Simulation summary

compound & system & functional & remark & result \\
\hline
amorphous SiO$_{2}$ bearing 4.1 OH groups per square nanometer & surface O atom (bonded to Si, and to Ga of the adsorbate; level with the adsorbate-free surface's top heavy atom; one of 2 alike) beside the adsorbed product of the step O-H* + O-GaEt2* → (O)2GaEt* + C2H6 (earlier: GaEt3 binds at O-H and loses Et as C2H6), surface concentration Γ = 0.69 nm⁻² & r2SCAN ΔSCF on r2SCAN+rVV10 geometries & its lab check passed, but had no case like this; one small patch, and a learned potential made the glass; the surface is metastable, as it has a lower form; the product may have lower forms & O 1s binding energy (referenced to the vacuum level of the adsorbate-free surface, calibrated to one measured line) 537.27 eV; binding energy offset of the oxygen 1s photoemission peak from the substrate's own peak -0.93 eV; initial-state contribution to the substrate-referenced oxygen 1s binding-energy shift -0.69 eV; O 1s final-state shift vs. the substrate line -0.24 eV \\
MIM capacitor with TiN(001) electrodes, amorphous HfO$_{2}$ and amorphous SiO$_{2}$ dielectrics and 1.7 added O per nm² & O atom (bonded to 3 Hf at 2.01 to 2.36 Å; 2.8 Å from the defect's centre; 4.3 Å into the amorphous HfO2 from the electrode's outer plane) at C on O's site (2.1 Å into the amorphous HfO2 from the electrode's outer plane) in a stack & PBEsol ΔSCF on r2SCAN geometries & atoms' shifts narrowly missed their lab check; one small model of the interface; includes a wider rearrangement of the stack; the oxide's binding energies are probably too high & XPS binding energy of O 1s with respect to the Fermi level, calibrated to a single experimental line 531.06 eV \\